LAK on r²SCAN geometries run on amorphous InGaZnO4 quenched at 3 K/ps, nearest metal to an H on metal at an O vacancy holding one H (charge -1; with two electrons trapped on metals) (remark: such values missed their lab check, which had only other elements; a learned potential made the glass; most sites may ionize in a larger cell; most sites are probably less stable than at charge +1) finished: mean abs(C_Q) of ¹¹⁵In over 5 sites where the atom is In = 265 MHz, minimum magnitude of the ¹¹⁵In quadrupolar coupling constant C_Q over 5 In sites = 169 MHz, highest absolute value of C_Q(¹¹⁵In) across 5 sites occupied by indium = 325 MHz, 1σ spread in the magnitude of C_Q(¹¹⁵In) across 5 In sites = 63 MHz